Simulation summary

SrAu2In in R-3m by r²SCAN -> resistivity from phonons at 300 K (in the basal plane) 12.78 μΩ cm, resistivity from phonons at 300 K (along c) 46.08 μΩ cm, electron-phonon coupling constant λ 0.624, electrons' mean free path at 300 K 7.215 nm
GaP by r²SCAN -> highest zone-centre vibration of the computed cell 359.6 cm⁻¹
hexagonal HfAgGa in P-6m2 by GGA-PBEsol -> density of states within about 0.2 eV of the Fermi level 0.552 states/eV per atom, mean Fermi velocity 4.619 10⁵ m/s
FePdPt2 in P4/mmm, +1.5% uniaxial strain along [110] by r²SCAN (remark: doubtful) -> spin polarisation near the Fermi level -42.50 %
tetragonal Ti4AuAg in P4/mmm by BEEF-vdW -> volume 17.5 Å³ per atom
monoclinic SO3 in P2_1/c, +1.5% shear deformation between [001] and [010] by SevenNet-l3i5+D3(BJ) (machine-learned potential) (remark: without LO-TO splitting) -> top optical phonon 1431 cm⁻¹
trigonal Sc3AlO6 in P-3m1 by GGA-PBEsol -> static permittivity 59.6
K2SrCd2S4 in C2/m by r²SCAN (remark: without LO-TO splitting) -> top optical phonon 299 cm⁻¹
monoclinic CdHgZn2S4 in Cm, -1.5% uniaxial deformation along [010] by AM05 -> computed band gap 0.91 eV
orthorhombic Li2PbS3 in Imm2 by LDA -> energy of formation -0.83 eV per atom
chalcopyrite MgGeP2, under biaxial strain of +2% in the (100) plane, other dimensions fixed by SevenNet-0 (machine-learned potential) -> lowest optical phonon at the zone centre (negative if imaginary) 108.8 cm⁻¹
tetragonal PdCuZn in I4mm by r2SCAN-L -> computed band gap 0.00 eV